We ran r²SCAN+rVV10 on SiHMe3 adsorbed on hydroxylated α-Al2O3(0001), with 15.3 bridging OH per nm² (coverage 0.73 per nm², intact) and found that its min. nonbonded d(H···H), adsorbate-surface is 2.02 Å. We ran HSE06 hybrid DFT on a hydrogen interstitial in monoclinic HfO2 (charge 0, spin 1/2, about C1 symmetry, nucleus: O with 4 Hf at 2.14 to 2.26 Å, 2.47 Å from the atom with the most spin) (remark: this charge is never the stable one) and found that its ¹⁷O A-tensor eigenvalue of smallest magnitude is -3.82 MHz, its ¹⁷O A-tensor eigenvalue of intermediate magnitude is -3.89 MHz, its oxygen-17 hyperfine interaction tensor eigenvalue farthest from zero is -17.1 MHz and its core contribution to the ¹⁷O Fermi contact term is 3.31 MHz. We ran rev-vdW-DF2 on GeH4 on an initially clean (111) surface of CoSi2, topmost layers Si-Co-Si (coverage 0.91 per nm², intact) (remark: not checked against measurements; at best metastable, as a reacted form is lower in r2SCAN+rVV10) and found that its E_slab+ads − E_slab − E_ads,free is -0.20 eV. When CH3NCH surface species on a NiSi2(111) slab with silicon termination is calculated with rev-vdW-DF2, the Bader charge on the adsorbate (net) is -1.34 e, the adsorption-induced work function change at a coverage of one adsorbate per 1.15 nm² is -0.42 eV and the top harmonic vibrational frequency of the adsorbed species is 3009 cm⁻¹. We ran DFT (PBEsol) on the step along [1-10] on the (110) surface of NiAl (Pm-3m) (unreconstructed, one layer high, from the vicinal (4 4 -1) surface with terraces 11.4 Å wide, lowest-energy edge termination in PBEsol at midway chemical potentials, whose least coordinated atom is Al with 7 neighbours, with 0.5 more Al atoms per period than the crystal and its terraces would have, for the Ni atom with 11 neighbours within 2.98 Å) and found that its displacement Δz from the ideal bulk site along the outward normal of the vicinal surface is -0.01 Å, its average bond length change relative to bulk is -0.4 % and its centre of gravity of the occupied d states referenced to the Fermi energy is -2.17 eV. When a Hf atom (in CH4Cl2HfN; bonded to N and 2 Cl, and to 2 O of the surface) of the adsorbed product of the step O-HfCl3* + MeNH2 → O-HfCl2(NHMe)* + HCl (earlier: HfCl4 binds at O-H and loses Cl as HCl) on α-cristobalite SiO2(101) surface with 4.9 single silanol groups per nm² (coverage 0.61 per nm²) is calculated with HSE06 ΔSCF on r²SCAN+rVV10 geometries (remark: its lab check passed, but had no case like this; its calibration, in a metal, may not carry over; the product may have lower forms; less sure for a transition metal in a compound), the EB(Hf 4f7/2) (adsorbate-free surface E_vac = 0, calibrated to one experimental line) is 22.86 eV. We ran ωB97X-D3(BJ) on gaseous LuBr3⁺ (doublet, cation of: lutetium tribromide) and found that its center-to-ligand d_min(Lu–Br) is 2.451 Å, its longest center-to-ligand Lu–Br distance is 2.577 Å, its minimum bond angle θ(Br–Lu–Br) is 69 ° and its widest Br–Lu–Br angle is 117 °. When the reaction Al(dmap)(CH3)2* → Al(dmap)(CH3)* + CH3* on Cu(111) (dmap: 1-dimethylamino-2-propoxide) is calculated with r²SCAN+rVV10//rev-vdW-DF2 (remark: this method puts whole depositions too far uphill), the reaction energy with each species adsorbed separately is -0.13 eV. We ran r²SCAN+SOC + Boltzmann transport with a constant relaxation time on YPd5Al2 (I4/mmm) (r2SCAN structure) (remark: the same calculation in r2SCAN missed its lab check on Hall coefficients for a constant mean free path; the mean Hall coefficient's sign depends on the scattering that is assumed; so anisotropic that a polycrystal's value can lie far from the mean) and found that its ordinary RH (B ∥ a, B → 0, 295 K) is -5.40 ×10⁻¹⁰ m³/C, its weak-field ordinary Hall constant at 295 K for a c-axis field (positive if hole-like) is 0.841 ×10⁻¹⁰ m³/C and its orientationally averaged weak-field ordinary Hall coefficient at 295 K is -3.32 ×10⁻¹⁰ m³/C. We ran a collision-limit estimate on r²SCAN-D4//PBE0-D3(BJ) on the gas-phase reaction SiH3(OiPr) → SiH3 + OiPr (remark: not checked against measurements) and found that its log10 of an upper bound on the high-pressure rate constant in s⁻¹ at 200 °C is -29.2, its log10 of an upper bound on the high-pressure rate constant in s⁻¹ at 300 °C is -20.9 and its log10 of an upper bound on the high-pressure rate constant in s⁻¹ at 400 °C is -15.0. When gaseous CrCl3⁺ (triplet, cation of: chromium trichloride) is calculated with B2GP-PLYP-D3(BJ)//ωB97X-D3(BJ) (remark: spin-contaminated), the Eel(quintet) − Eel(triplet) is 1.19 eV. When O3 adsorption complex on hydroxylated wz-ZnO(10-10) (3.0 terminal OH/nm², 3.0 bridging OH/nm², 3.0 H2O/nm²) (coverage 0.75 per nm², intact) is calculated with r²SCAN+rVV10 (remark: the gap nearly closes, so it's sensitive to the cell and method), the Bader charge on the adsorbate (net, positive for electron loss) is -0.16 e and the adsorption-induced vacuum level shift is 0.00 eV.